formula & space group & method & remark & heat of formation [eV per atom] \\
\hline
CaIn2PbCl6 & R3, No. 146 & DFT (LDA) & doubtful: it includes the strain energy of another functional's geometry & -1.5 \\
NaLiNi2O4 & P-1, No. 2 & DFT-r2SCAN & - & -1.5 \\
Mg2Ge2PAs3 & C2, No. 5 & MS2 & doubtful: it includes the strain energy of another functional's geometry & -0.3 \\
HfRhIrSn & F-43m, No. 216 & DFT-PBEsol & - & -0.7 \\